Computed values

1. monoclinic HfO₂ (P2₁/c), defect pair of a substitutional Ba impurity at the Hf site and Cu in an interstitial position, charge 0, spin 1/2, about C1 symmetry, nucleus: O with 1 Cu at 1.93 Å and 3 Hf at 2.13 to 2.21 Å, 1.93 Å from the atom with the most spin: DD-PBE0 on HSE06 geometries isotropic ¹⁷O hyperfine coupling a -33.8 MHz, axial ¹⁷O hyperfine coupling b (A∥ = a + 2b) -18.0 MHz, quadrupole coupling eQVzz/h of ¹⁷O -3.15 MHz, net spin on the atom (in its Voronoi cell) 0.099 electrons
2. monoclinic Ga₂O₃, substitutional Os impurity at the Ga site, charge +2, spin 3/2, on the Ga site with 6 O at a mean 2.00 Å, about Cs symmetry, nucleus: O with 2 Ga at 1.90 to 2.06 Å and 1 Os at 1.92 Å, 1.92 Å from the atom with the most spin, mean of 2 alike: PBEsol on HSE06 geometries isotropic ¹⁷O hyperfine coupling a -3.08 MHz, axial ¹⁷O hyperfine coupling b (A∥ = a + 2b) -6.00 MHz, quadrupole coupling eQVzz/h of ¹⁷O 4.40 MHz, net spin on the atom (in its Voronoi cell) 0.204 electrons
3. m-ZrO₂, defect pair of a substitutional Ga impurity at the Zr site and a substitutional N impurity at the O site, charge +3, spin 1/2, on the O site with 3 Zr at a mean 2.09 Å, about C1 symmetry, nucleus: O with 1 N at 1.29 Å and 2 Zr at 2.18 to 2.43 Å, 1.29 Å from the atom with the most spin: HSE06 isotropic ¹⁷O hyperfine coupling a -24.2 MHz, axial ¹⁷O hyperfine coupling b (A∥ = a + 2b) -43.5 MHz, quadrupole coupling eQVzz/h of ¹⁷O -11.6 MHz, field-gradient asymmetry η 0.54, net spin on the atom (in its Voronoi cell) 0.243 electrons, net s spin on the atom (in its PAW sphere) 0.004 electrons
4. α-Al₂O₃, substitutional Hg impurity at the Al site, charge +2, spin 1/2, about C1 symmetry, nucleus: O with 3 Al at 1.84 to 1.96 Å and 1 Hg at 2.10 Å, 4.22 Å from the atom with the most spin: r2SCAN on HSE06 geometries (remark: in a test radical the isotropic part was over 25% off the all-electron value) isotropic ¹⁷O hyperfine coupling a -51.1 MHz, axial ¹⁷O hyperfine coupling b (A∥ = a + 2b) -42.1 MHz